With r²SCAN+rVV10, we obtain for triethylaluminium adsorbed on a full inhibitor layer of butanethiol (bound by BuSH → C4H9S* + ½ H2; 5.7 per nm²), less one molecule per cell, on Ru(0001) (clean surface) (1.57 nm² cell) a d$_{min}$(Al_molecule–H_inhibitor) of 2.32 Å, a height of the precursor's Al relative to the undisturbed layer's topmost non-H atom of 1.9 Å and a Bader net charge of the adsorbate of 0.01 e.